Computed values

| Formula | Space group | System | Method | Result |
|---|---|---|---|---|
| hafnium zirconium nitride HfZr2N3 | Pmmn, #59 | - | PBE | DOS within ~0.4 eV of E_F 0.323 states/eV per atom |
| ScAgP2S6 | P-31c, #163 | freestanding sheet, 1-layer slab | HSE06 | calculated minimum direct energy gap 3.104 eV |
| platinum germanide PtGe2 | Pnnm, #58 | - | optB86b-vdW | DOS within ~0.2 eV of E_F 0.351 states/eV per atom |
| Pb4SnSe5 | I4/mmm | (100) surface, 8.6 Å film | PBE | E_vac − E_VBM 4.3 eV |
| KNaBr2F8 | I422, #97 | neutral native bromine interstitial, cell size N_atoms = 24 | PBE | greatest distance moved by any host atom 1.351 Å |
| Nb-Mo compound NbMo2 | Fmmm, #69 | (100)-oriented surface, t_film = 7.9 Å | PBEsol | DOS within ~0.2 eV of E_F 1.034 states/eV per atom |
| Cu3Au-type Pt3Cd | - | neutral carbon at an interstitial site, cell size N_atoms = 32 | r²SCAN | DOS within ~0.4 eV of E_F 0.735 states/eV per atom |
| Fe-Pd compound FePd | R-3m, #166 | - | PBE | mean atomic volume 14 Å³/atom |